First-principles data

| crystal | symmetry | system | method | result |
|---|---|---|---|---|
| BiIrSe | P2₁3, cubic | -0.8% uniaxial strain along [111] | DFT-HSE06 | calculated band gap 1.2 eV |
| Ni₂Mn | Pnma, orthorhombic | - | MACE-MPA-0 (machine-learned potential) | volume 12 Å³/atom |
| Cr₂Ti₃C₂N₃ | R3m, rhombohedral | - | SCAN+rVV10 | density of states within about 0.2 eV of the Fermi level 0.318 states/eV per atom; spin polarisation near the Fermi level 18.76 %; largest spin moment on one atom 2.636 μB |
| In₅Hf₄Zn | P4/mmm, tetragonal | - | DFT-HSE06 | density of states within about 0.2 eV of the Fermi level 0.419 states/eV per atom |
| RuCs₂Cl₅Br | I4mm, tetragonal | -0.75% uniaxial strain along [100] | DFT-PBEsol | calculated band gap 0.0 eV |
| Ta5CoRu5Pt | Imm2 | - | vdW-DF | density of states within about 0.4 eV of the Fermi level 0.785 states/eV per atom |
| Sc4ZrAg5 | P4/mmm | - | DFT-r2SCAN | volume 20 Å³/atom |
| MnCd₄Se₄Te | I4̄, tetragonal | - | r²SCANh | calculated band gap 1.5 eV |